Calculated properties

RbVO₉S₂ [P2₁2₁2₁]
functional: DFT-r2SCAN
E(VB) − E(VB−1): 0.00 eV

BiKCl₄ [C2/c]
functional: r²SCAN+rVV10
E(VB) − E(VB−1): 0.07 eV

Al₃Li₄Ge₃O₁₂I sodalite
functional: DFT-r2SCAN
E(VB) − E(VB−1): 0.00 eV

MgK₃Br₅ [I4/mcm]
functional: r²SCAN+rVV10
E(VB) − E(VB−1): 0.14 eV

CuKF₄ [P2₁/c]
functional: DFT-r2SCAN
E(VB) − E(VB−1): 0.00 eV

CdCs₂GeCl₆ [Fm3̄m]
functional: r²SCAN+rVV10
E(VB) − E(VB−1): 1.49 eV

PrCaKCl₆ [P3̄1c]
functional: r²SCAN+rVV10
E(VB) − E(VB−1): 0.00 eV

potassium pentazolate [Pnma]
functional: DFT-r2SCAN
E(VB) − E(VB−1): 0.00 eV

La₂SiO₇C [P1̄]
functional: DFT-r2SCAN
E(VB) − E(VB−1): 0.15 eV

GaCd₃BiO₆ [R3m]
functional: DFT-r2SCAN
E(VB) − E(VB−1): 0.85 eV

magnesium wolframate [I4₁/amd]
functional: DFT-r2SCAN
E(VB) − E(VB−1): 0.01 eV

Na2LiAgSe2 [Ibam]
functional: DFT-r2SCAN
E(VB) − E(VB−1): 0.23 eV